Computed values

* Ga3P2As (P3m1), +2.25% strain along the [0001] axis, no transverse cell relaxation: LDA energy relative to the unstrained cell 5.421 meV/atom, uniaxial stress, positive in tension 3.730 GPa
* TiNi2In (Fm-3m), -0.75% biaxial strain in the (001) plane: MACE-MPA-0 (machine-learned potential) volume 14.3 Å³ per atom
* WTiO4 (C2/m), -1% biaxial strain in the (001) plane: PBE volume 11.7 Å³ per atom
* Mn2SeSO8 (Amm2), -1% biaxial strain in the (001) plane: PBE magnetic moment 0.83 μB per atom